Calculated properties

OH-terminated α-cristobalite SiO₂(101) with 4.9 OH nm⁻² as single silanols, reaction Al-O-H* + TiCl4 → Al-O-TiCl3* + HCl (next cycle's ligand exchange; following O-H* + AlMe3 → O-AlMe2* + CH4 and then O-AlMe2* + H2O → O-AlMe(OH)* + CH4 and then O-AlMe(OH)* + H2O → O-Al(OH)2* + CH4; the grafted Al is bonded to one O and one OH of the surface), 1.63 nm² cell; HSE06-D3(BJ)//r²SCAN+rVV10 (remark: the starting surface has a lower form); calculated electronic gap of the thin slab model with its surface states prior to the reaction step: 7.22 eV; slab HOMO energy vs. vacuum before reaction: -8.48 eV; slab LUMO energy relative to vacuum before the reaction step: -1.26 eV; calculated thin-slab band gap including surface states at the transition state: 4.20 eV; calculated final-state band gap Eg of the thin slab (with surface states, without any gas-phase product): 5.26 eV; position of the slab's highest filled level on the vacuum scale following the reaction and release of any volatile product: -9.04 eV